First-principles data

Crystal	Theory	Result
425 °C-grown Si_(1−x)Ge_x:B (x = 10%, B concentration 10^19.45 cm⁻³)	our DFT code (r2SCAN)	log10 p (cm^-3) 19.45; acceptor depth 0.0254 eV; dopant supersaturation 0.416 eV
SnS with 10^19.95 sodium dopant atoms per cubic centimetre, synthesized at 375 °C with the anion share set to 1	VASP (PBEsol with hybrid band edges)	log10 p (cm^-3) 19.95; acceptor depth 0.00140 eV; log₁₀ solid solubility (cm⁻³) 19.94; dopant supersaturation 0.00446 eV
Cd/O co-doped GaSe (Cd: 10^16.6 cm⁻³, O: 10^16 cm⁻³, growth temperature: 750 °C, anion share: 1)	VASP (PBEsol with hybrid band edges)	log10 p (cm^-3) 15.99; base-10 logarithm of the compensating charge per cubic centimeter 15.93; log₁₀ solid solubility (cm⁻³) 17.33; dopant supersaturation -0.281 eV
10^19.8 cm⁻³ B-doped Si after growth at 650 °C in 10^−2 bar of hydrogen followed by an anneal at 375 °C	VASP (PBEsol with hybrid band edges)	log10 p (cm^-3) 19.80; acceptor depth 0.0274 eV; dopant supersaturation 0.456 eV
GaP with 10^17.3 zinc dopant atoms per cubic centimetre, synthesized at 600 °C with the anion share set to 0	VASP (PBEsol with hybrid band edges)	log10 p (cm^-3) 17.25; base-10 logarithm of the compensating charge per cubic centimeter 14.77; dopant supersaturation -0.0562 eV
10^20.3 cm⁻³ Ga-doped Ge after growth at 900 °C in 10^−2 bar of hydrogen followed by an anneal at 675 °C	VASP (PBEsol with hybrid band edges)	log10 p (cm^-3) 20.30; log₁₀ solid solubility (cm⁻³) 20.67
CdTe with 10^17.5 phosphorus dopant atoms per cubic centimetre, synthesized at 480 °C with the anion share set to 0.3	VASP (PBEsol with hybrid band edges)	log10 p (cm^-3) 17.07; log₁₀ solid solubility (cm⁻³) 16.66; dopant supersaturation 0.215 eV
GaSb, doped with 10^18.15 cm⁻³ Cd, grown at 700 °C with anion share 0.45	VASP (PBEsol with hybrid band edges)	log10 p (cm^-3) 18.65; base-10 logarithm of the compensating charge per cubic centimeter 15.53; dopant supersaturation -0.541 eV